Calculated properties

orthorhombic Br$_{2}$CdI$_{2}$K$_{2}$ (#40) was studied in r²SCAN+rVV10, where its K 3p orbital occupancy per atom equals 6.0, its band center ε_3p − E$_{VBM}$ of occupied K states equals -12.30 eV, its Cd 4d orbital occupancy per atom equals 10, its band center ε_4d − E$_{VBM}$ of occupied Cd states equals -7.18 eV, its I 5p orbital occupancy per atom equals 5.6 and its band center ε_5p − E$_{VBM}$ of occupied I states equals -0.74 eV. tetragonal intermetallic Ba$_{2}$MgAu$_{3}$Ga$_{4}$ (#115) was studied in DFT-r2SCAN, where its principal EFG component V$_{zz}$ at the Ba site equals 4.98 ×10²¹ V/m², its η$_{Q}$(Ba) equals 0.02, its magnitude of the Ba quadrupole coupling constant equals 28.4 MHz, its highest Ba NQR frequency equals 14.2 MHz, its principal EFG component V$_{zz}$ at the Mg site equals -0.42 ×10²¹ V/m² and its η$_{Q}$(Mg) equals 0.00. triclinic lanthanum yttrium oxide La$_{3}$Y$_{5}$O$_{12}$ (#1) was studied in DFT-r2SCAN, where its elastic constant C$_{44}$ equals 56.7 GPa, its elastic constant C$_{55}$ equals 51.0 GPa, its elastic constant C$_{66}$ equals 50.4 GPa, its elastic constant C$_{14}$ equals -1.8 GPa, its elastic constant C$_{15}$ equals -1.0 GPa and its elastic constant C$_{16}$ equals -1.0 GPa. Within DFT-r2SCAN, tetragonal copper gallium germanide Cu$_{12}$Ga$_{3}$Ge (#123) is found to have an elastic constant C$_{11}$ of 181 GPa, an elastic constant C$_{12}$ of 129 GPa, an elastic constant C$_{13}$ of 132 GPa, an elastic constant C$_{33}$ of 178 GPa, an elastic constant C$_{44}$ of 77.4 GPa and an elastic constant C$_{66}$ of 77.7 GPa.